DFT results

formula & case & method & remark & result \\
\hline
gas-phase abstraction Rh(EtCp)(chd) + F → Rh(cyclo[C(CHCH3)CHCHCHCH])(chd) + HF & chd: 1,3-cyclohexadiene & ωB97X-D3(BJ) & - & distance between the C and H atoms of the reacting bond in the first reactant 1.10 Å; MBO of the reacting C–H bond in reactant 1 0.94; Rh partial charge in the first reactant (Hirshfeld scheme) 0.33 e; Hirshfeld (stockholder) charge on the carbon atom at the site of reaction in the first reactant -0.07 e \\
S on N's site with added H near the interface of Si3N4 on the polar faces of GaN & 3.9 Å deep in GaN, interface 1, Ga-face (0001) GaN/Si$_{3}$N$_{4}$ & DFT (r2SCAN) & one site in one model; one charge is only metastable; the same calculation in HSE06 missed its lab check & thermodynamic charge transition level ε(+2/+1) referenced to the GaN valence band maximum 2.52 eV \\